DFT results

## GdYb(PO4)2 in I-4m2
r2SCAN meta-GGA results
cell volume per atom: 12.0 A^3/atom

## Na14Al4O13 in P21/c
r2SCAN shifted to the HSE06 gap results
threshold energy for direct absorption of 1 per micrometer: 4.45 eV
calculated E_onset − Eg: 0.31 eV
threshold energy for direct absorption of 10 per micrometer: 5.22 eV
absorption coefficient at 589 nm from direct transitions: 0.00 per μm
η_max of an ideal 0.5 μm thick solar cell (direct transitions only): 0.0 %

## Au2SbP2 in C2/m
r2SCAN meta-GGA results
P 3p electron count per atom (filled states): 3.6
P 3p-band center vs. EF (occupied states): -4.37 eV

## Cu2Co3MnO8 in P213
r2SCAN+U results
cell volume per atom: 9.6 A^3/atom

## CsK2Au3 in P4/mmm
r2SCAN meta-GGA results
Cs 5p electron count per atom (filled states): 6.0
barycentre of the filled part of the Cs 5p band referenced to the valence band edge Ev: -9.50 eV
K 3p electron count per atom (filled states): 6.0
barycentre of the filled part of the K 3p band referenced to the valence band edge Ev: -14.51 eV
Au 5d electron count per atom (filled states): 9.9
barycentre of the filled part of the Au 5d band referenced to the valence band edge Ev: -3.08 eV

## C6H14Cl4N4 in Pnnm
r2SCAN + spin-orbit coupling results
hole-band spin splitting: 0.00 meV
valence-band spin-splitting strength αv: 0.00 eV Å
CB spin splitting: 0.00 meV
SOC-induced spin-splitting parameter α (conduction band): 0.00 eV Å

## TaSn2 in I4/mcm
r2SCAN meta-GGA results
mean atoms-in-molecules (AIM) charge on Ta: 0.58 e
mean atoms-in-molecules (AIM) charge on Sn: -0.29 e

## YNb2O6 in C2/m
r2SCAN meta-GGA results
N(EF): 0.17 per eV per atom

## Mn4OF6 in P42/nmc
r2SCAN+U results
me*: 0.50 mₑ

## CsK2InAs2 in Ibam
r2SCAN+rVV10 results
enthalpy of formation: -0.58 eV per atom

## C15H11FO in Cc
r2SCAN+rVV10 shifted to the HSE06 gap results
zero-frequency electronic refractive index: 1.90
ε∞: 3.61
real part of the complex refractive index at 589 nm: 2.02
birefringence Δn at long wavelengths: 0.525
birefringence value (Δn) at λ = 589 nm: 0.677
Vd: 8.7

## Ag2HgCdF8 in F222
r2SCAN meta-GGA results
conduction-band effective mass along a: 5.0 mₑ
electron effective mass along c: 7.1 mₑ
electron effective mass along the b axis: 20 mₑ

## Sr11InP9 in Iba2
r2SCAN+rVV10 results
mh* (∥ a): 0.34 mₑ
effective mass of holes in the c direction: 0.65 mₑ
b-axis hole mass mh,b: 1.1 mₑ

## CuInGa in F-43m
r2SCAN meta-GGA results
mean atoms-in-molecules (AIM) charge on Cu: -0.46 e
mean atoms-in-molecules (AIM) charge on In: 0.38 e
mean atoms-in-molecules (AIM) charge on Ga: 0.07 e

## Ca2MnIr2 in Immm
r2SCAN meta-GGA results
N(EF): 0.46 per eV per atom

## K3NaBr4 in Cmmm
HSE06 hybrid DFT results
calculated minimum vertical gap between the valence and conduction bands: 5.53 eV
calculated band gap with SOC: 5.35 eV
calculated smallest direct gap including spin–orbit coupling (SOC): 5.35 eV

## MgNi2Ga5 in Immm
r2SCAN meta-GGA results
electric field gradient (EFG) Vzz at magnesium nuclei: 2.06 ×10²¹ V/m²
(Vxx − Vyy)/Vzz at the Mg site: 0.57
magnitude of e²qQ/h at the Mg site: 9.93 MHz
highest ν_NQR(Mg): 2.82 MHz
electric field gradient (EFG) Vzz at nickel nuclei: 1.80 ×10²¹ V/m²
(Vxx − Vyy)/Vzz at the Ni site: 0.60

## CsMgAcF6 in Imma
r2SCAN meta-GGA results
electric field gradient (EFG) Vzz at cesium nuclei: 7.64 ×10²¹ V/m²
(Vxx − Vyy)/Vzz at the Cs site: 0.12
magnitude of e²qQ/h at the Cs site: 0.634 MHz
highest ν_NQR(Cs): 0.136 MHz
electric field gradient (EFG) Vzz at magnesium nuclei: 1.49 ×10²¹ V/m²
(Vxx − Vyy)/Vzz at the Mg site: 0.03

## YNiGa in P63/mmc
r2SCAN meta-GGA results
enthalpy of formation: -0.62 eV per atom

## CsTlGeBr4 in I4mm
r2SCAN+rVV10 results
nearest-neighbour Ge–Br distance: 2.60 Å
nearest-neighbour Tl–Br distance: 3.14 Å
nearest-neighbour Cs–Br distance: 3.45 Å

## Fe5Ga2Si in I4/mmm
r2SCAN meta-GGA results
Si 3p electron count per atom (filled states): 3.2
Si 3p-band center vs. EF (occupied states): -4.64 eV

## TbPtP in P-6m2
r2SCAN meta-GGA results
L* value: 71
a* value: 2
b* coordinate in CIELAB colour space: 7
C*ab: 8

## RbNaAt2 in R-3m
r2SCAN meta-GGA results
non-SOC r2SCAN band gap: 3.37 eV

## La5Co2Al2 in Pbam
r2SCAN meta-GGA results
stiffness matrix element C11: 60.7 GPa
stiffness matrix element C12: 33.1 GPa
stiffness matrix element C13: 36.2 GPa
stiffness matrix element C22: 74.6 GPa
stiffness matrix element C23: 37.3 GPa
stiffness matrix element C33: 102 GPa

## Sr2RhAg2 in C2/m
r2SCAN meta-GGA results
width of the photon-energy range with hyperbolic dispersion: 0.00 eV
avg. Im ε_inter for λ from 800 to 2500 nm: 25

## NaMoO2(AsO4) in Pca21
r2SCAN meta-GGA results
electron effective mass mn* (density of states): 3.5 mₑ
CB effective density of states at room temperature: 1.7e+20 cm^-3
energy distance from the lowest conduction band to the next: 0.00 eV
effective mass of a hole (m*h): 8.4 mₑ
m*_DOS,h: 7.8 mₑ
effective density of states at the valence band edge at room temperature: 5.5e+20 cm^-3

## La3Pd3Cu2 in Cmcm
r2SCAN meta-GGA results
mean atoms-in-molecules (AIM) charge on La: 1.45 e
mean atoms-in-molecules (AIM) charge on Pd: -1.14 e
mean atoms-in-molecules (AIM) charge on Cu: -0.46 e

## MnPt2Ag in P4/mmm
r2SCAN meta-GGA results
N_3d(EF) of Mn in states/(eV·Mn atom): 0.23
N_5d(EF) of Pt in states/(eV·Pt atom): 0.35
N_4d(EF) of Ag in states/(eV·Ag atom): 0.082

## Nb2NiSe4S2 in C2/m
r2SCAN+rVV10 results
magnitude of e²qQ/h at the Nb site: 33.1 MHz
highest ν_NQR(Nb): 5.37 MHz
electric field gradient (EFG) Vzz at sulfur nuclei: -0.96 ×10²¹ V/m²
(Vxx − Vyy)/Vzz at the S site: 0.85
magnitude of e²qQ/h at the S site: 1.61 MHz
highest ν_NQR(S): 0.898 MHz

## RuRh2Pt in R-3m
r2SCAN meta-GGA results
Ru 4d electron count per atom (filled states): 7.1
Ru 4d-band center vs. EF (occupied states): -3.30 eV
Rh 4d electron count per atom (filled states): 8.1
Rh 4d-band center vs. EF (occupied states): -3.09 eV
Pt 5d electron count per atom (filled states): 8.9
Pt 5d-band center vs. EF (occupied states): -3.75 eV

## Zr3Pd12Al in P4/mmm
r2SCAN meta-GGA results
real relative permittivity (n² − k²) at 633 nm: 22
imaginary dielectric function ε2(633 nm): 43

## SrLaCuTe2Se in Cmcm
HSE06 hybrid DFT results
calculated minimum vertical gap between the valence and conduction bands: 1.80 eV
calculated band gap with SOC: 1.20 eV
calculated smallest direct gap including spin–orbit coupling (SOC): 1.69 eV